atomic aluminum adsorbed on ruthenium (0001) with aluminum preadsorbed at 13.2 atoms/nm², 1.59 nm² of surface per periodic cell by rev-vdW-DF2 (remark: the surface itself rearranges; the search may have missed a lower arrangement of the layer) → minimum bond length from adsorbed-species aluminum to surface ruthenium 2.53 Å, shortest aluminum-aluminum bond from adsorbate to surface 2.70 Å
Al(CH3)Cl2 adsorbed on Al/Ru-terminated RuAl(110) by rev-vdW-DF2 → minimum bond length from adsorbed-species aluminum to surface ruthenium 2.70 Å, shortest aluminum-aluminum bond from adsorbate to surface 2.74 Å, minimum bond length from adsorbed-species chlorine to surface ruthenium 2.56 Å, adsorbate Al–C bond length 1.96 Å, adsorbate C–H bond length 1.10 Å, adsorbate Al–Cl bond length 2.24 Å